At the r²SCAN level, monoclinic Sr2PdAmO6 (P2_1/c, No. 14) shows a plasma frequency of 0.31 eV, a rms Fermi velocity of 1.51 ×10⁵ m/s, a resistivity times mean free path of 982 ×10⁻¹⁶ Ω m², a lowest plasma frequency of 0.18 eV, a highest plasma frequency of 0.41 eV and a resistivity times mean free path along best axis of 658 ×10⁻¹⁶ Ω m².
According to r²SCAN, cubic Lu3Os4Si13 (Pm-3n, No. 223) has a plasma frequency of 1.93 eV, a rms Fermi velocity of 3.07 ×10⁵ m/s and a resistivity times mean free path of 42.1 ×10⁻¹⁶ Ω m².
At the r²SCAN level, orthorhombic MgPt3Cu2 (Cmmm, No. 65) shows a plasma frequency of 5.94 eV, a rms Fermi velocity of 7.04 ×10⁵ m/s, a resistivity times mean free path of 10.6 ×10⁻¹⁶ Ω m², a lowest plasma frequency of 4.91 eV, a highest plasma frequency of 6.64 eV and a resistivity times mean free path along best axis of 8.65 ×10⁻¹⁶ Ω m².
According to r²SCAN, orthorhombic Zr2Ir2Zn (Immm, No. 71) has a plasma frequency of 3.93 eV, a rms Fermi velocity of 3.50 ×10⁵ m/s, a resistivity times mean free path of 12.7 ×10⁻¹⁶ Ω m², a lowest plasma frequency of 3.05 eV, a highest plasma frequency of 4.85 eV and a resistivity times mean free path along best axis of 8.96 ×10⁻¹⁶ Ω m².
At the r²SCAN level, Ba4Zn4Al (P42/n) shows a plasma frequency of 2.31 eV, a rms Fermi velocity of 2.78 ×10⁵ m/s, a resistivity times mean free path of 27.3 ×10⁻¹⁶ Ω m², a lowest plasma frequency of 1.99 eV, a highest plasma frequency of 2.84 eV and a resistivity times mean free path along best axis of 19.3 ×10⁻¹⁶ Ω m².
At the r²SCAN level, trigonal Hf10Ga6N (P-31m, No. 162) shows a plasma frequency of 2.43 eV, a rms Fermi velocity of 2.26 ×10⁵ m/s, a resistivity times mean free path of 20.3 ×10⁻¹⁶ Ω m², a lowest plasma frequency of 2.10 eV, a highest plasma frequency of 3.00 eV and a resistivity times mean free path along best axis of 13.8 ×10⁻¹⁶ Ω m².
According to r²SCAN, tetragonal ZrTiSn (P4/nmm, No. 129) has a plasma frequency of 3.23 eV, a rms Fermi velocity of 3.99 ×10⁵ m/s, a resistivity times mean free path of 19.7 ×10⁻¹⁶ Ω m², a lowest plasma frequency of 2.23 eV, a highest plasma frequency of 3.63 eV and a resistivity times mean free path along best axis of 16.0 ×10⁻¹⁶ Ω m².
According to r²SCAN, hexagonal YCuPb (P6_3mc, No. 186) has a plasma frequency of 1.94 eV, a rms Fermi velocity of 5.17 ×10⁵ m/s, a resistivity times mean free path of 76.9 ×10⁻¹⁶ Ω m², a lowest plasma frequency of 1.30 eV, a highest plasma frequency of 2.19 eV and a resistivity times mean free path along best axis of 62.9 ×10⁻¹⁶ Ω m².
At the r²SCAN level, orthorhombic HfNbRu2 (Pmma, No. 51) shows a plasma frequency of 4.17 eV, a rms Fermi velocity of 3.90 ×10⁵ m/s, a resistivity times mean free path of 12.5 ×10⁻¹⁶ Ω m², a lowest plasma frequency of 2.56 eV, a highest plasma frequency of 4.84 eV and a resistivity times mean free path along best axis of 9.05 ×10⁻¹⁶ Ω m².
According to r²SCAN, cubic Mn3Sn (Pm-3n, No. 223) has a plasma frequency of 3.48 eV, a rms Fermi velocity of 3.49 ×10⁵ m/s, a resistivity times mean free path of 16.9 ×10⁻¹⁶ Ω m² and a spin polarisation of current of 15 %.
According to r²SCAN, Mo3Te4 (R-3) has a plasma frequency of 0.98 eV, a rms Fermi velocity of 1.90 ×10⁵ m/s, a resistivity times mean free path of 108 ×10⁻¹⁶ Ω m², a lowest plasma frequency of 0.67 eV, a highest plasma frequency of 1.10 eV and a resistivity times mean free path along best axis of 90.6 ×10⁻¹⁶ Ω m².
According to r²SCAN, orthorhombic Zn3SiAs4 (Pmn2_1, No. 31) has a plasma frequency of 3.22 eV, a rms Fermi velocity of 4.32 ×10⁵ m/s, a resistivity times mean free path of 22.5 ×10⁻¹⁶ Ω m², a lowest plasma frequency of 2.72 eV, a highest plasma frequency of 3.56 eV and a resistivity times mean free path along best axis of 18.3 ×10⁻¹⁶ Ω m².
According to r²SCAN, La2Ni5Ga3 (Ibam) has a plasma frequency of 2.89 eV, a rms Fermi velocity of 2.81 ×10⁵ m/s, a resistivity times mean free path of 17.9 ×10⁻¹⁶ Ω m², a lowest plasma frequency of 2.59 eV, a highest plasma frequency of 3.13 eV and a resistivity times mean free path along best axis of 15.9 ×10⁻¹⁶ Ω m².
At the r²SCAN level, Sc3RuCu2 (Cmmm) shows a plasma frequency of 4.16 eV, a rms Fermi velocity of 4.15 ×10⁵ m/s, a resistivity times mean free path of 12.4 ×10⁻¹⁶ Ω m², a lowest plasma frequency of 4.05 eV, a highest plasma frequency of 4.24 eV and a resistivity times mean free path along best axis of 11.9 ×10⁻¹⁶ Ω m².
According to r2SCAN+rVV10, monoclinic SrAt3 (P2_1/m, No. 11) has a plasma frequency of 3.76 eV, a rms Fermi velocity of 14.4 ×10⁵ m/s, a resistivity times mean free path of 50.0 ×10⁻¹⁶ Ω m², a lowest plasma frequency of 0.09 eV, a highest plasma frequency of 6.51 eV and a resistivity times mean free path along best axis of 16.7 ×10⁻¹⁶ Ω m².
At the r²SCAN level, monoclinic Co5CuGa6 (P2/m, No. 10) shows a plasma frequency of 3.35 eV, a rms Fermi velocity of 4.02 ×10⁵ m/s, a resistivity times mean free path of 19.5 ×10⁻¹⁶ Ω m², a lowest plasma frequency of 2.57 eV, a highest plasma frequency of 3.82 eV and a resistivity times mean free path along best axis of 14.4 ×10⁻¹⁶ Ω m².
According to r²SCAN, monoclinic Ba5PtN (C2/c, No. 15) has a plasma frequency of 1.23 eV, a rms Fermi velocity of 2.40 ×10⁵ m/s, a resistivity times mean free path of 82.0 ×10⁻¹⁶ Ω m², a lowest plasma frequency of 1.06 eV, a highest plasma frequency of 1.37 eV and a resistivity times mean free path along best axis of 68.9 ×10⁻¹⁶ Ω m².
At the r²SCAN level, Hf5Ga2Bi (I4/mcm) shows a plasma frequency of 2.83 eV, a rms Fermi velocity of 2.78 ×10⁵ m/s, a resistivity times mean free path of 18.2 ×10⁻¹⁶ Ω m², a lowest plasma frequency of 2.40 eV, a highest plasma frequency of 3.03 eV and a resistivity times mean free path along best axis of 16.4 ×10⁻¹⁶ Ω m².
At the r²SCAN level, trigonal LaMgAg2Al2 (P-3m1, No. 164) shows a plasma frequency of 4.59 eV, a rms Fermi velocity of 5.43 ×10⁵ m/s, a resistivity times mean free path of 13.7 ×10⁻¹⁶ Ω m², a lowest plasma frequency of 3.56 eV, a highest plasma frequency of 5.02 eV and a resistivity times mean free path along best axis of 12.0 ×10⁻¹⁶ Ω m².
At the r²SCAN level, hexagonal Ca3AgGa3Si2 (P-62m, No. 189) shows a plasma frequency of 3.20 eV, a rms Fermi velocity of 6.79 ×10⁵ m/s, a resistivity times mean free path of 33.6 ×10⁻¹⁶ Ω m², a lowest plasma frequency of 3.12 eV, a highest plasma frequency of 3.35 eV and a resistivity times mean free path along best axis of 28.1 ×10⁻¹⁶ Ω m².
According to r²SCAN, hexagonal Y3Mg3CuAuZn (P-6, No. 174) has a plasma frequency of 3.77 eV, a rms Fermi velocity of 3.80 ×10⁵ m/s, a resistivity times mean free path of 14.6 ×10⁻¹⁶ Ω m², a lowest plasma frequency of 3.14 eV, a highest plasma frequency of 4.79 eV and a resistivity times mean free path along best axis of 8.81 ×10⁻¹⁶ Ω m².
According to r²SCAN, tetragonal Sc2IrPt (P4/mmm, No. 123) has a plasma frequency of 6.49 eV, a rms Fermi velocity of 8.15 ×10⁵ m/s, a resistivity times mean free path of 9.84 ×10⁻¹⁶ Ω m², a lowest plasma frequency of 5.11 eV, a highest plasma frequency of 7.09 eV and a resistivity times mean free path along best axis of 8.26 ×10⁻¹⁶ Ω m².
According to r2SCAN+rVV10, trigonal InGe2SbTe5 (P3m1, No. 156) has a plasma frequency of 1.59 eV, a rms Fermi velocity of 2.87 ×10⁵ m/s, a resistivity times mean free path of 59.3 ×10⁻¹⁶ Ω m², a lowest plasma frequency of 1.48 eV, a highest plasma frequency of 1.63 eV and a resistivity times mean free path along best axis of 57.2 ×10⁻¹⁶ Ω m².
At the r²SCAN level, monoclinic HfZrNiP (P2_1/m, No. 11) shows a plasma frequency of 3.27 eV, a rms Fermi velocity of 3.27 ×10⁵ m/s, a resistivity times mean free path of 16.5 ×10⁻¹⁶ Ω m², a lowest plasma frequency of 2.04 eV, a highest plasma frequency of 4.50 eV and a resistivity times mean free path along best axis of 9.62 ×10⁻¹⁶ Ω m².